Calculated properties

We ran sX-LDA on CuGa2PS2 [I-4m2] and found that its computed band-gap energy is 1.53 eV.
We ran DFT-HSE06 on Fe6NO [#148] and found that its computed band-gap energy is 0.00 eV.